Calculated properties

rev-vdW-DF2 gives a neutral Te-on-Sb antisite in GeBiSbTe4 (R3m) (28-atom cell) a mean outward shift of the defect site's first shell of neighbours of 0.040 Å and a largest shift of a host atom of 0.101 Å.
GGA-PBEsol gives neutral antisite Ga on the Hf sublattice (13-fold site) in hexagonal Ga2FeHf6 (P-62m) (27-atom simulation cell) a mean outward shift of the defect site's first shell of neighbours of -0.003 Å and a largest shift of a host atom of 0.058 Å.
r2SCAN meta-GGA gives a neutral Ta vacancy in AlTaO4 (Pbcn) (48-atom cell) a mean outward shift of the defect site's first shell of neighbours of 0.143 Å and a largest shift of a host atom of 0.290 Å.
GGA-PBEsol gives neutral antisite Al on the Mn sublattice in Cu2Sb-type manganese aluminum germanide (24-atom simulation cell) a mean outward shift of the defect site's first shell of neighbours of 0.037 Å and a largest shift of a host atom of 0.155 Å.